Computed values

[AM05] monoclinic HfGeSn4N8 in Pm, no. 6 (remark: doubtful: it includes the strain energy of another functional's geometry): enthalpy of mixing ΔH_mix from the P21/m end members GeSn2N4 and HfSn2N4 = 26.74 meV per atom